LAK run on Mg3SrBa2O6 (C2, monoclinic) (remark: doubtful) finished: hole effective mass (harmonic mean over directions) = 3.491 m_e